We ran r2SCAN+rVV10 on monoclinic Ga3ZrI7 (Cm) and found that its distance between the nearest zirconium and iodine atoms is 2.84 angstrom and its distance between the nearest gallium and iodine atoms is 2.87 angstrom.
When Sr2CoIr (R3m) is calculated with r2SCAN+rVV10, the distance between the nearest cobalt and iridium atoms is 2.37 angstrom, the distance between the nearest strontium and cobalt atoms is 3.18 angstrom and the distance between the nearest strontium and iridium atoms is 3.18 angstrom.
When rhombohedral Y2CuZn16 (R3m) is calculated with r2SCAN, the smallest zinc–zinc separation d_min is 2.52 angstrom, the distance between the nearest copper and zinc atoms is 2.55 angstrom, the distance between the nearest yttrium and copper atoms is 3.06 angstrom and the distance between the nearest yttrium and zinc atoms is 3.08 angstrom.
When Rh3Zn2Ga (P-3m1) is calculated with r2SCAN, the distance between the nearest rhodium and gallium atoms is 2.55 angstrom and the distance between the nearest rhodium and zinc atoms is 2.56 angstrom.
When rhombohedral Ag6Zn7 (R-3m) is calculated with r2SCAN, the smallest zinc–zinc separation d_min is 2.51 angstrom, the smallest silver–silver separation d_min is 2.66 angstrom and the distance between the nearest silver and zinc atoms is 2.75 angstrom.
We ran r2SCAN+U+rVV10 on monoclinic VF4 (C2/c) and found that its distance between the nearest vanadium and fluorine atoms is 1.71 angstrom.
We ran r2SCAN on rhombohedral KZnP3O9 (R3) and found that its distance between the nearest phosphorus and oxygen atoms is 1.49 angstrom, its distance between the nearest zinc and oxygen atoms is 2.08 angstrom and its distance between the nearest potassium and oxygen atoms is 2.76 angstrom.
When Ra2UPuO6 (Fm-3m) is calculated with r2SCAN+U, the distance between the nearest uranium and oxygen atoms is 2.16 angstrom, the distance between the nearest plutonium and oxygen atoms is 2.31 angstrom and the distance between the nearest radium and oxygen atoms is 3.16 angstrom.
We ran r2SCAN+U on orthorhombic Ni3O2(BO3) (Pbam) and found that its distance between the nearest boron and oxygen atoms is 1.37 angstrom and its distance between the nearest nickel and oxygen atoms is 1.93 angstrom.
We ran r2SCAN on Ti2VPtC (P4/mmm) and found that its distance between the nearest vanadium and carbon atoms is 1.96 angstrom, its distance between the nearest titanium and carbon atoms is 2.08 angstrom and its distance between the nearest titanium and platinum atoms is 2.86 angstrom.
When monoclinic Sc4Nb2N3S3 (C2/c) is calculated with r2SCAN, the distance between the nearest scandium and nitrogen atoms is 2.20 angstrom, the distance between the nearest niobium and nitrogen atoms is 2.23 angstrom and the distance between the nearest niobium and sulfur atoms is 2.59 angstrom.
When rhombohedral Y4Rh2Au (R-3m) is calculated with r2SCAN, the distance between the nearest yttrium and rhodium atoms is 2.92 angstrom and the distance between the nearest yttrium and gold atoms is 3.02 angstrom.
We ran r2SCAN on tetragonal NiCu5Zn4 (P4/mmm) and found that its distance between the nearest nickel and copper atoms is 2.45 angstrom and its distance between the nearest copper and zinc atoms is 2.49 angstrom.
We ran r2SCAN+rVV10 on Cs3Sb2 (C2/c) and found that its smallest antimony–antimony separation d_min is 2.77 angstrom, its distance between the nearest cesium and antimony atoms is 3.80 angstrom and its smallest cesium–cesium separation d_min is 3.97 angstrom.
We ran r2SCAN on trigonal MgZrPt2Al2 (P-3m1) and found that its distance between the nearest platinum and aluminum atoms is 2.54 angstrom, its distance between the nearest magnesium and aluminum atoms is 2.84 angstrom and its distance between the nearest zirconium and platinum atoms is 2.95 angstrom.
We ran r2SCAN on Ti2RuPt5 (Pbam) and found that its distance between the nearest titanium and ruthenium atoms is 2.68 angstrom, its distance between the nearest titanium and platinum atoms is 2.69 angstrom and its smallest platinum–platinum separation d_min is 2.73 angstrom.
When triclinic Ba6Ti2Nb10Si8O51 (P1) is calculated with r2SCAN, the distance between the nearest silicon and oxygen atoms is 1.61 angstrom, the distance between the nearest titanium and oxygen atoms is 1.73 angstrom, the distance between the nearest niobium and oxygen atoms is 1.80 angstrom and the distance between the nearest barium and oxygen atoms is 2.82 angstrom.
We ran r2SCAN on trigonal Sr2Ag6Sn (P-3m1) and found that its smallest silver–silver separation d_min is 2.80 angstrom, its distance between the nearest silver and tin atoms is 2.90 angstrom and its distance between the nearest strontium and silver atoms is 3.28 angstrom.
We ran r2SCAN on pyrite-type PtSb2 and found that its distance between the nearest platinum and antimony atoms is 2.70 angstrom.
We ran r2SCAN on KCaZnF6 (Imma) and found that its distance between the nearest zinc and fluorine atoms is 1.87 angstrom, its distance between the nearest calcium and fluorine atoms is 2.21 angstrom and its distance between the nearest potassium and fluorine atoms is 2.66 angstrom.
We ran r2SCAN+U on monoclinic YbCu2Mo3O12 (P2_1/m) and found that its distance between the nearest molybdenum and oxygen atoms is 1.74 angstrom, its distance between the nearest copper and oxygen atoms is 1.95 angstrom and its distance between the nearest ytterbium and oxygen atoms is 2.22 angstrom.
We ran r2SCAN on monoclinic La3CoPd (P2_1/c) and found that its distance between the nearest lanthanum and cobalt atoms is 2.42 angstrom and its distance between the nearest cobalt and palladium atoms is 2.83 angstrom.
When orthorhombic Sc2Cu4Zn5 (Fmmm) is calculated with r2SCAN, the smallest zinc–zinc separation d_min is 2.42 angstrom, the distance between the nearest copper and zinc atoms is 2.44 angstrom and the distance between the nearest scandium and copper atoms is 2.83 angstrom.
We ran r2SCAN on monoclinic KAc(NH2)4 (C2/c) and found that its distance between the nearest nitrogen and hydrogen atoms is 1.02 angstrom, its distance between the nearest actinium and nitrogen atoms is 2.58 angstrom and its distance between the nearest potassium and nitrogen atoms is 2.88 angstrom.